Task: estimate the r²SCAN+U result for La2TiO5 (P21/c).
Answer: density 6.48 g/cm³
Experiment gives La2TiO5 (Pnma) a density of 5500 kg/m³.

Q: What does r2SCAN give for hexagonal BeOs3Si2Zr3 (P-62m, no. 189)?
A: The shear modulus is 122 GPa and the Young's modulus is 307 GPa.

Task: estimate the r2SCAN result for HfN (P63/mmc).
Answer: shear modulus 190 GPa and Young's modulus 464 GPa
Experiment gives HfN (cubic, Fm-3m) a shear modulus of 202 GPa. Experiment gives HfN (fcc, Fm-3m) a Young's modulus of 530 GPa.

Task: estimate the revTPSS result for tetragonal iron dioxide (P4_2/mnm, no. 136).
Answer: largest atomic moment 1.44 μB, magnetisation 0.00 T and lead of parallel spins over the best other order -151 meV per magnetic atom

Q: What does r²SCAN+U give for NiW2O6 (Fm-3m)?
A: The formation energy is -1.68 eV per atom.

Task: estimate the r2SCAN result for Nb2W3Mo4 (P-3m1).
Answer: volume 16.2 Å³ per atom

Task: estimate the r2SCAN result for orthorhombic Ga2Ge7 (Cmc2_1, no. 36).
Answer: magnetic moment 0.00 μB per atom

Task: estimate the r²SCAN+rVV10 result for monoclinic Ag3ScTe5Zr (P2_1/m, no. 11).
Answer: density 6.94 g/cm³, energy above competing phases 23 meV/atom and cohesive energy 3.91 eV/atom